| compound | symmetry | system | theory | remark | result | measured |
|---|---|---|---|---|---|---|
| Pr2Si | Pnma | - | r2SCAN | 4f moments left out | magnetic moment per atom 0.60 μB/atom | - |
| TbOsB2 | Pnma | - | r2SCAN with the coupling to phonons | - | γ (r2SCAN) 5.28 mJ/(mol K²) | - |
| rhombohedral Sr3NaSbO6 | R-3c, rhombohedral | - | BSE on r2SCAN | - | oxygen K-edge XANES linear dichroic signal 0.43 Mb; E_CBM − E_peak for the first O K-edge XANES peak (BSE) 1.2 eV | - |
| LuVO3 | Pnma | - | Meep, on r2SCAN+U with the gap of HSE06 | - | wire-grid extinction ratio (ER) at λ = 193 nm 12.2 dB; wire grid polarizer transmission (193 nm) 45 % | - |
| orthorhombic Ta2HfC2 | Immm, orthorhombic | - | r2SCAN | - | V/N 13.7 Å³ per atom | - |
| tetragonal Co2BaN2 | I4/mcm, tetragonal | - | r2SCAN | - | shear modulus 30 GPa; E-modulus 81 GPa | - |
| orthorhombic Y2Te3 | Fddd, orthorhombic | gap: HSE06, wavelength: 589, thickness: 500 | HSE06 (with r2SCAN's spin-orbit coupling added) | - | calculated band-gap energy (incl. SOC) 0.92 eV; calculated direct–fundamental bandgap difference ΔEg with spin-orbit coupling (SOC) 0.00 eV | - |
| hexagonal AuNa5As2 | P63/mmc, hexagonal | - | HSE06 | - | calculated smallest valence-to-conduction band separation at the same k-point 1.08 eV | - |
| tetragonal TlInSe2 | I4/mcm | - | r2SCAN | - | magnetic moment per atom 0.00 μB/atom | - |
| orthorhombic PdPt2Si | Cmcm, orthorhombic | - | the Boltzmann equation for a metal (r2SCAN, scaled by Ziman's formula, with PBEsol's spin-orbit correction) | - | ρph(77 K) from Ziman's formula (r2SCAN, with any SOC correction) 3.71 micro-ohm cm | - |
| orthorhombic SnMgAsP | I212121, orthorhombic | - | r2SCAN+rVV10 with the gap of HSE06, with independent particles | - | maximum principal index of refraction at λ = 1550 nm 3.05 | - |
| SrTa2N3 | P63/mcm | - | r2SCAN | - | incompressibility 233 GPa | - |
| tetragonal BeCd4S5 | I-4, tetragonal | - | HSE06 | - | calculated bandgap energy 2.59 eV | - |
| cubic GaTi3C4 | Pm-3m, cubic | - | linear response in r2SCAN | - | EPC constant λ 0.41 | - |
| triclinic Li2C6N9H2Cl | P1, triclinic | - | DD-RSH-CAM | - | calculated energy by which the lowest direct gap exceeds the band gap with the DD-RSH-CAM functional 0.03 eV | - |
| Pb3Zn3(TeO6)(PO4)2 | P321 | - | r2SCANh, of the electrons alone, at long wavelengths | - | birefringence 0.019; optical index n 1.888 | Pb3Zn3(TeO6)(PO4)2 (kuksite, Cmmm): refractive index = 1.981 (at 589 nm, greatest principal value) |
| monoclinic AlRbS3 | Cc, monoclinic | - | r2SCAN | - | V/N 28.0 Å³ per atom | - |
| Zr2O | P312 | - | r2SCAN | - | calculated bandgap energy 0.00 eV | - |
| orthorhombic Bi3TlO4Br2 | Amm2, orthorhombic | - | HSE06 | - | calculated bandgap energy 2.34 eV | - |
| rhombohedral BiHoS3 | R3c, rhombohedral | - | r2SCAN | - | theoretical density 5.96 g/cm^3; E_compound − E_competing phases 30 meV atom⁻¹ | - |
| monoclinic Al2Te3 | Cc, monoclinic | - | Boltzmann equation in the hybrid HSE06 | - | ratio of coherences' conductivity κC to total lattice thermal conductivity at 300 K (Boltzmann equation, HSE06) 1.97 %; ratio of κL along the most conductive direction to that along the least conductive at 300 K (Boltzmann transport, HSE06) 1.59; HSE06-BTE phonon thermal conductivity at 300 K, minimised over all directions 2.33 W/(m·K); avg. phonon linewidth/frequency (300 K, BTE, HSE06) 0.95 %; Tr(κph)/3 at 300 K at the HSE06 level 2.8 W/(m·K) | - |
| hexagonal Ru7W | P-6m2, hexagonal | - | the Boltzmann equation for a metal (on r2SCAN's electron-phonon coupling, with PBEsol's spin-orbit correction) | - | electron mean free path at 300 K 6.9 nm; phonon contribution to the electrical resistivity at 300 K 15.37 micro-ohm cm; r2SCAN resistivity of a square wire of width 8 nm at 300 K, including any spin-orbit correction 21.1 micro-ohm cm; Drude relaxation time at 300 K (r2SCAN, with any spin-orbit correction) 9.6 fs; resistivity anisotropy ρ_max/ρ_min (r2SCAN, with any spin-orbit correction) 1.19; lowest principal value of ρe-ph at 300 K from r2SCAN with any correction for spin-orbit interaction 13.73 micro-ohm cm | - |
| NiTeO3 | Pnma | - | HSE06 | - | V/N 11.7 Å³ per atom | - |
| cubic AlNi2Sc | Fm-3m, cubic | (210)-oriented surface, spin-restricted | r2SCAN+rVV10 | - | vacuum work function 3.85 eV | - |
| monoclinic SnSe2 | P21/c, monoclinic | - | AMSET (on r2SCAN's bands) | - | electron mobility (μe) in the PD 81.9 cm² V⁻¹ s⁻¹; photodiode hole mobility μh 2.6 cm² V⁻¹ s⁻¹ | - |
| rhombohedral CdMg4Te5 | R3m, rhombohedral | (11-20)-oriented surface | r2SCAN | - | valence band maximum below the vacuum level 5.88 eV | - |
| tetragonal V2PdO6 | P42/mnm, tetragonal | - | r2SCAN+U | - | shear modulus 109 GPa; E-modulus 286 GPa | - |
| orthorhombic InScTe3 | Cmc21, orthorhombic | - | HSEsol | - | magnetic moment per atom 0.00 μB/atom | - |
| orthorhombic MoZrGe | Pnma, orthorhombic | - | r2SCAN | - | calculated bandgap energy 0.00 eV | - |
| orthorhombic SnSr2Se4 | Ama2, orthorhombic | - | r2SCAN+rVV10 | - | shear modulus 17 GPa; E-modulus 43 GPa | - |
| rhombohedral AlS | R3m, rhombohedral | - | strained cells' stresses (r2SCAN) | - | longitudinal modulus used as AMSET input 46 GPa | - |
| orthorhombic TaLiCs2Te4 | Fddd, orthorhombic | - | an independent-particle absorption spectrum (r2SCAN+rVV10, shifted to HSE06's gap) | - | calculated energy of the absorption threshold above the fundamental gap 0.18 eV; Δn at 589 nm 0.311; real part of the complex refractive index at 589 nm 2.69 | - |